Computed values

mBEEF predicts that Ba2Rh2Zn in R-3m has a DOS near E_F (about ±0.2 eV) of 0.662 states/eV per atom. HSE06 gives trigonal Au2 Ca1 La1 Pb2 in P-3m1, #164 a DOS near E_F (about ±0.2 eV) of 0.326 states/eV per atom. r²SCAN predicts that MoMnGe in P-62m has a DOS near E_F (about ±0.2 eV) of 0.921 states/eV per atom, a spin polarisation near the Fermi level of -7.17 % and a maximum atom-resolved spin moment of 3.085 μB. r²SCAN+rVV10 predicts that tetragonal Cu3 Pt4 Sn1 in I4/mmm, #139 has a DOS near E_F (about ±0.2 eV) of 0.319 states/eV per atom. optB86b-vdW predicts that trigonal Ag2 Ga2 Sc1 Sr1 in P-3m1, #164 (+1.5% uniaxial strain along [0001]) has a DOS near E_F (about ±0.2 eV) of 0.547 states/eV per atom, a total energy per atom referenced to zero strain of 1.049 meV atom⁻¹ and an axial stress under uniaxial loading (tensile positive) of 1.204 GPa. LAK gives Y3NiZn2Al3 in P-62m (-1% uniaxial strain along [0001]) a DOS near E_F (about ±0.2 eV) of 0.548 states/eV per atom. PBEsol predicts that rhombohedral Ga1 Ni1 Ru2 Zr4 in R-3m, #166 (+0.8% uniaxial strain along [0001]) has a DOS near E_F (about ±0.2 eV) of 0.790 states/eV per atom, a total energy per atom referenced to zero strain of 0.311 meV atom⁻¹ and an axial stress under uniaxial loading (tensile positive) of 0.842 GPa. PBEsol+SOC gives Tl2LiMnH6 in P-3m1 a DOS near E_F (about ±0.2 eV) of 0.307 states/eV per atom, a maximum atom-resolved spin moment of 2.062 μB and a highest atom-resolved orbital moment m_L in absolute value of 0.011 μB. PBEsol predicts that tetragonal Fe3 Mn3 Ni2 Pt2 in P4mm, #99 (at 3 GPa) has a DOS near E_F (about ±0.2 eV) of 0.824 states/eV per atom, a spin polarisation near the Fermi level of -5.11 % and a maximum atom-resolved spin moment of 3.472 μB. PBEsol gives tetragonal Hf8 Ni1 in I4/mmm, #139 a DOS near E_F (about ±0.2 eV) of 1.387 states/eV per atom. SOGGA11 gives rhombohedral Mn2 Ni3 in R-3m, #166 (-1.2% biaxial strain in the (10-10) plane) (remark: doubtful: the run may have ended in a false, metastable or unconverged electronic or spin state) a DOS near E_F (about ±0.2 eV) of 1.891 states/eV per atom and a maximum atom-resolved spin moment of 0.000 μB. r²SCAN+SOC predicts that orthorhombic Ag4 Mg1 Ti1 in Cmmm, #65 (-1.5% uniaxial strain along [100]) has a DOS near E_F (about ±0.2 eV) of 0.426 states/eV per atom.